DFT results

Formula; Symmetry; System; Functional; Result
ScCoBC; P4/nmm; -; DFT (r2SCAN); "field gradient Vzz (Sc) 1.57 ×10²¹ V/m²; field gradient's asymmetry (Sc) 0.00; quadrupole coupling size (Sc) 8.35 MHz; highest NQR line (Sc) 1.79 MHz; field gradient Vzz (Co) -1.59 ×10²¹ V/m²; field gradient's asymmetry (Co) 0.00"
C₁₁H₁₉Cl₂NO₃RuS₂; P1̄; 99Ru Mössbauer spectrum; r2SCAN+rVV10; "isomer shift against Ru metal (Ru) -0.50 mm/s; quadrupole coupling (Ru) 0.50 mm/s; field gradient Vzz (Ru) 6.42 ×10²¹ V/m²; field gradient's asymmetry (Ru) 0.92"
K2ZnCl4; Pnma; -; DFT (r2SCAN); r2SCAN gap without the coupling 5.21 eV
Cs3Sr2PaO6; C2/m; -; DFT (r2SCAN); "hole mass (at 2° from the normal to the ab plane) 1.9 m_e; hole mass (at 2° from a) 4.2 m_e; hole mass (along b) 4.4 m_e"
CsTl₂ScF₆; P2₁/c; -; DFT (r2SCAN); "field gradient Vzz (Sc) 1.31 ×10²¹ V/m²; field gradient's asymmetry (Sc) 0.64; quadrupole coupling size (Sc) 6.97 MHz; highest NQR line (Sc) 1.43 MHz"
Sr₂Pd₃PtSn₄; P4̄m2; -; DFT (r2SCAN); "electrons per atom (filled shells, Sn 5p) 2.9; band centre from the Fermi level (filled shells, Sn 5p) -2.90 eV"
V₉GaGe₂; Pmmm; -; DFT (r2SCAN); "mean Bader basin volume (V) 11.9 Å³; mean Bader basin volume (Ga) 17.2 Å³; mean Bader basin volume (Ge) 18.4 Å³"
Zr₄CAs₂N; P3̄m1; -; DFT (r2SCAN); "mean Bader charge (Zr) 1.77 e; mean Bader charge (C) -2.17 e; mean Bader charge (As) -1.48 e; mean Bader charge (N) -1.96 e"
CrRh3As4; Pm; -; DFT (r2SCAN); "shear modulus 65.6 GPa; Young's modulus 170 GPa; Poisson ratio 0.30; density 8.77 g/cm³; hydrostatic bulk modulus 142 GPa; universal anisotropy index 0.11"
NaCd₄As₃; R3̄m; -; DFT (r2SCAN); "interband ε2 (0.5 eV) 1.7; interband ε2 (0.75 eV) 2.0; interband ε2 (1 eV) 3.1; interband ε2 (1.25 eV) 4.7; interband ε2 (1.5 eV) 8.0; interband ε2 (2 eV) 12"
Ra₄PbF₁₀; R3̄m; -; DFT (r2SCAN); "nearest neighbours (Pb–F) 2.50 Å; nearest neighbours (Ra–F) 2.74 Å"
Cu7Mn11O24; C2/m; -; r2SCAN+U; "energy above hull 27 meV/atom; density 5.44 g/cm³"